| crystal | space group | case | functional | remark | result |
|---|---|---|---|---|---|
| inverse Heusler Fe2NiSi(110) surface | - | slab thickness = 5.9 Å | DFT-PBE | - | workfunction 4.58 eV |
| ordered Mg0.5Cd0.25Zn0.25O(010) surface | Amm2 | slab thickness = 12.0 Å | DFT-PBE | - | average nearest-neighbour interatomic distance 1.983 Å; slab thickness between the outermost nuclei 10.86 Å; minimum interatomic distance 1.895 Å |
| ordered Sb2S1.5Te1.5 | - | free-standing 2D crystal | RPBE | doubtful | conduction band minimum below the vacuum level 4.76 eV |
| Pt2GeSi | Pmma | - | PET-OMat-S (machine-learned potential) | without LO-TO splitting | ω_max(Γ) 331 cm⁻¹ |